NaNbO4H2 (space group No. 30) was studied in r2SCAN, where its atomic volume equals 10.3 Å³ per atom.

ScBi2Li3S6 (space group No. 164) (gap: own, wavelength: 589, thickness: 500) was studied in r2SCAN, where its calculated absorption onset relative to the band gap equals 0.64 eV and its calculated Kane energy at the minimum direct band gap equals 0.78 eV.